DFT results

r²SCAN+rVV10 predicts that MoF6 adsorbed on fluorinated monoclinic HfO2(-111), with 18.3 F per nm² (coverage 0.76 per nm², intact) (remark: the surface is metastable, as it has a lower form; a bond of the surface opens) has a slab deformation energy of 0.26 eV, an adsorbate distortion energy of 0.12 eV, an interaction energy of the deformed adsorbate and surface of -0.92 eV and an Ec^nl contribution to E_ads of -0.34 eV.

r²SCAN+rVV10 predicts that CH3F on the 2×1 reconstructed Si(100) surface terminated by one H per dimer atom (not dissociated, surface concentration 0.85E14 cm-2) has a slab deformation energy of 0.00 eV, an adsorbate distortion energy of 0.00 eV, an interaction energy of the deformed adsorbate and surface of -0.24 eV, an Ec^nl contribution to E_ads of -0.14 eV, a ΔE_ZPE on adsorption of 0.02 eV and a maximum harmonic frequency of the adsorbate of 3122 cm-1.

r²SCAN+rVV10 gives HfCp2Me2 adsorbed on β-Si3N4(0001) with 6.0 F and 6.0 NH per nm² (not dissociated, surface concentration 0.67E14 cm-2) (remark: at best metastable, as a reacted form is lower in r2SCAN+rVV10) a slab deformation energy of 0.01 eV, an adsorbate distortion energy of 0.02 eV, an interaction energy of the deformed adsorbate and surface of -0.63 eV and an Ec^nl contribution to E_ads of -0.46 eV.

r²SCAN+rVV10 predicts that iPrOH adsorbed on dried amorphous SiO2, with strained, exposed Si and 1.4 free OH per nm² (coverage 0.69 per nm², intact) (remark: one small patch, and a learned potential made the glass; the surface is metastable, as it has a lower form; at best metastable, as a reacted form is lower in r2SCAN+rVV10) has a slab deformation energy of 0.85 eV, an adsorbate distortion energy of 0.14 eV, an interaction energy of the deformed adsorbate and surface of -2.49 eV and an Ec^nl contribution to E_ads of -0.25 eV.

r²SCAN+rVV10 predicts that NH adsorbed on the Ir(111)(2×2)-O surface with O in fcc hollows at 1/4 ML (not dissociated, surface concentration 0.98E14 cm-2) has a slab deformation energy of 0.27 eV, an adsorbate distortion energy of 0.01 eV, an interaction energy of the deformed adsorbate and surface of -4.56 eV, an Ec^nl contribution to E_ads of -0.17 eV, a ΔE_ZPE on adsorption of 0.21 eV and a maximum harmonic frequency of the adsorbate of 3476 cm-1.

r²SCAN+rVV10 predicts that S* on clean α-Al2O3(0001) (coverage of 0.73 × 10¹⁴ cm⁻²) has a slab deformation energy of 0.89 eV, an interaction energy of the deformed adsorbate and surface of -2.81 eV, an Ec^nl contribution to E_ads of -0.16 eV, a ΔE_ZPE on adsorption of 0.05 eV and a maximum harmonic frequency of the adsorbate of 738 cm-1.

r²SCAN+rVV10 gives adsorbed N atom on the bare (110) surface of tantalum (coverage of 0.81 × 10¹⁴ cm⁻²) a slab deformation energy of 0.50 eV, an interaction energy of the deformed adsorbate and surface of -8.77 eV, an Ec^nl contribution to E_ads of -0.13 eV, a ΔE_ZPE on adsorption of 0.09 eV and a maximum harmonic frequency of the adsorbate of 709 cm-1.

r²SCAN+rVV10 gives H2 on Mo(110) bearing a (2×1) half layer of O at threefold sites (not dissociated, surface concentration 0.89E14 cm-2) a slab deformation energy of 0.15 eV, an adsorbate distortion energy of 0.18 eV, an interaction energy of the deformed adsorbate and surface of -0.44 eV, an Ec^nl contribution to E_ads of -0.08 eV, a ΔE_ZPE on adsorption of 0.11 eV and a maximum harmonic frequency of the adsorbate of 2712 cm-1.

r²SCAN+rVV10 predicts that SiH3(NEt2) adsorbed on bare RuAl(110) (not dissociated, surface concentration 1.00E14 cm-2) (remark: at best metastable, as a reacted form is lower in r2SCAN+rVV10) has a slab deformation energy of 0.02 eV, an adsorbate distortion energy of 0.18 eV, an interaction energy of the deformed adsorbate and surface of -1.07 eV and an Ec^nl contribution to E_ads of -0.49 eV.

r²SCAN+rVV10 predicts that Ga(NEt2)3 adsorbed on bare Cu(111) (not dissociated, surface concentration 0.67E14 cm-2) has a slab deformation energy of 0.33 eV, an adsorbate distortion energy of 2.08 eV, an interaction energy of the deformed adsorbate and surface of -4.64 eV and an Ec^nl contribution to E_ads of -1.27 eV.

r²SCAN+rVV10 gives SiMe3(OMe) adsorbed on Ru(0001), with a quarter layer of O in hcp hollows (2×2) (coverage 0.99 per nm², intact) a slab deformation energy of 0.08 eV, an adsorbate distortion energy of 0.09 eV, an interaction energy of the deformed adsorbate and surface of -1.14 eV and an Ec^nl contribution to E_ads of -0.61 eV.

r²SCAN+rVV10 predicts that SiPh(OMe)3 adsorbed on bare β-Mo2N(001) (not dissociated, surface concentration 0.69E14 cm-2) (remark: the surface is metastable, as it has a lower form) has a slab deformation energy of 0.82 eV, an adsorbate distortion energy of 2.19 eV, an interaction energy of the deformed adsorbate and surface of -7.52 eV and an Ec^nl contribution to E_ads of -1.21 eV.